Calculated properties

| formula | symmetry | system | theory | remark | highest optical phonon frequency at Γ [1/cm] |
|---|---|---|---|---|---|
| trigonal MoSiGe | P3₂12 | -0.75% biaxial strain in the (0001) plane | HSE | without LO-TO splitting | 368 |
| hexagonal LuCuO₂ | P6₃/mmc | -1.5% biaxial strain in the (10-10) plane | GGA-PBEsol | without LO-TO splitting | 768 |
| monoclinic Cu₂InGaSe₂Te₂ | C2 | - | PET-OMat-S (machine-learned potential) | without LO-TO splitting | 199 |
| rhombohedral WB₂ | R3̄m | - | r²SCAN | without LO-TO splitting | 919 |
| monoclinic Ga₃GeCN₃ | Pm | at 1.5 GPa | r²SCAN | without LO-TO splitting | 760 |
| rhombohedral LiIn₂BiI₆ | R3 | - | HISS | without LO-TO splitting | 170 |
| OsPdAs | F-43m | - | optB88-vdW | without LO-TO splitting | 231 |
| tetragonal Ba₂TlSbO₆ | I4/m | - | HSE | without LO-TO splitting | 727 |
| triclinic C₂ClNO | P1̄ | - | r2SCAN+D3(BJ) | without LO-TO splitting | 2302 |
| tetragonal HfPtO₄ | I4₁md | - | HSEsol | without LO-TO splitting | 816 |
| BaCaNi2Si2 | P4mm | - | HSE | without LO-TO splitting | 353 |
| L21 NbRu₂Al | - | - | DFT-LDA | without LO-TO splitting | 309 |
| trigonal InGa₂AlP₄ | P3m1 | - | GGA-PBEsol | without LO-TO splitting | 441 |
| orthorhombic W₂Mo₄RuRh | Pmmm | - | PET-OMAD-S (machine-learned potential) | without LO-TO splitting | 263 |
| tetragonal Sc₂Zr₂CoNiZn₂ | I4mm | at 4 GPa | PET-OMat-S (machine-learned potential) | without LO-TO splitting | 260 |
| cubic Ba₂LuPO₆ | Fm3̄m | - | DFT-LDA | without LO-TO splitting | 775 |